compound & case & method & remark & result \\
\hline
pristine TiN(100) & reaction Ru(tmm)(CO)3 → Ru(tmm)(CO)2* + CO* (Ru(tmm)(CO)3 = tricarbonyl(trimethylenemethane)ruthenium) at a full inhibitor layer of pentanenitrile (bound by BuCN → C5H8N* + ½ H2; 2.8 per nm²), 1.78 nm² cell, gas at 10 Pa & transition-state theory on optB88-vdW//r2SCAN+rVV10 & not checked against measurements; from a constrained structure, not a true saddle; with estimated vibrations & common logarithm of the rate coefficient for the reverse process (per second) at 250 °C 3.5 \\
clean (0001) surface of ruthenium & reaction [C4H6O2]H* + RuO4 → [C4H6O2]ORuO2(OH)* at a full inhibitor layer of butanoic acid (bound by nPrCOOH → C4H7O2* + ½ H2; 6.3 per nm²), 1.57 nm² cell, gas at 10 Pa & transition-state theory on rev-vdW-DF2//r2SCAN+rVV10 & not checked against measurements; an unconfirmed saddle; with estimated vibrations & common logarithm of the rate coefficient for the reverse process (per second) at 250 °C -6.1; decadic logarithm of the reaction probability per incident molecule at 250 °C -11.3 \\
clean (100) surface of copper & reaction Hf(NMe2)4 → C8H23HfN4* + H* (by C-H scission; Hf(NMe2)4 = tetrakis(dimethylamido)hafnium) at a full inhibitor layer of aniline (bound by aniline → C6H6N* + ½ H2; 3.9 per nm²), less one molecule per cell,, 1.01 nm² cell, gas at 10 Pa & transition-state theory on rev-vdW-DF2//r2SCAN+rVV10 & not checked against measurements; a product has no bond to the surface, and might desorb; from a constrained structure, not a true saddle; the inhibitors move aside, over an unknown barrier; with estimated vibrations & common logarithm of the rate coefficient for the reverse process (per second) at 250 °C 10.0 \\
bare W(110) & reaction [C7H17NO2Si]H* + Hf(NMe2)4 → [C7H17NO2Si]Hf(NMe2)3* + HNMe2 (Hf(NMe2)4 = tetrakis(dimethylamido)hafnium) at a full inhibitor layer of (3-aminopropyl)triethoxysilane (bound by APTES → SiC7H18NO2* + C2H5O*; 1.3 per nm²), 1.48 nm² cell, gas at 10 Pa & transition-state theory on optB88-vdW//r2SCAN+rVV10 & not checked against measurements; the reference layer relaxed to a lower form; with estimated vibrations & common logarithm of the rate coefficient for the reverse process (per second) at 250 °C 7.2; Arrhenius-form activation energy for release of the gaseous product from the surface at 250 °C 0.77 eV; lg(k$_{des}$/s⁻¹) for gaseous product desorption, T = 250 °C 10.7; decadic logarithm of the reaction probability per incident molecule at 250 °C -9.2 \\
non-crystalline HfO$_{2}$ with 6.7 surface OH groups per square nanometer & reaction O-H* + MoCl5 → O-MoCl4* + HCl at a full inhibitor layer of bis(dimethylamino)dimethylsilane (bound by SiMe2(NMe2)2 + H* → SiC4H12N* + C2H7N; 1.7 per nm²), less one molecule per cell,, 1.19 nm² cell, gas at 10 Pa & transition-state theory on r2SCAN+rVV10 & not checked against measurements; an unconfirmed saddle; one patch of a glass that a learned potential made; with estimated vibrations & common logarithm of the rate coefficient for the reverse process (per second) at 400 °C 10.6; decadic logarithm of the reaction probability per incident molecule at 400 °C 0.0 \\
clean (110) surface of molybdenum & reaction ZnEt2 → C4H9Zn* + H* (by C-H scission; ZnEt2 = diethylzinc) at a full inhibitor layer of butanethiol (bound by BuSH → C4H9S* + ½ H2; 5.9 per nm²), 1.54 nm² cell, gas at 10 Pa & transition-state theory on optB88-vdW//r2SCAN+rVV10 & not checked against measurements; from a constrained structure, not a true saddle; other bonds change too; the inhibitors move aside, over an unknown barrier; the top may be a constrained point on the way into the layer; with estimated vibrations & common logarithm of the rate coefficient for the reverse process (per second) at 250 °C -0.3 \\